| compound | symmetry | case | functional | remark | substitution energy E_sub [eV] |
|---|---|---|---|---|---|
| orthorhombic Ta5B2P | Fmmm, orthorhombic | substitutional hafnium on the tantalum site (4-fold site), 1 out of 20 | r²SCAN+rVV10 | - | 0.64 |
| trigonal Pb6S5Se | P-3m1, trigonal | substitutional tellurium on the sulfur site (site 2 of 3), 1 out of 15 | HSE06 | doubtful: it includes the strain energy of another functional's geometry | 0.51 |
| triclinic CdHg2Zn2Te5 | P1, triclinic | substitutional lithium on the zinc site (site 2 of 2), 1 out of 6 | TM | doubtful: it includes the strain energy of another functional's geometry | -0.70 |
| spinel Mg2VO4 | - | substitutional nickel on the vanadium site, 1 out of 4 | HSE06 | doubtful: it includes the strain energy of another functional's geometry | 5.19 |